compound & space group & system & functional & result \\
\hline
SrSbS$_3$ & Cc & H interstitial ($\mathrm{H_{i}}$) & the study of a defect (r2SCAN+rVV10, against HSE06's band edges) & ΔH$_f$ of the defect at E$_F$ = E$_{VBM}$ + E$_g$/2 in its most favorable growth limit 1.17 eV \\
HfO$_2$ structure no. 089126 (polar orthorhombic, atoms inserted: 1 Al, 1 La and 1 O, atoms removed: 2 Hf, defect charge: −2) & - & - & PBEsol & net change in energy since the start 0.16 eV \\